With r2SCAN+rVV10, we obtain for rhombohedral B6Ba6CaO18Zr in R-3, rhombohedral a magnetic moment per atom of 0.00 Bohr magnetons per atom. Calculations on monoclinic As15CF79O in Cm, monoclinic with r2SCAN+D4 yield a magnetic moment per atom of 0.00 Bohr magnetons per atom.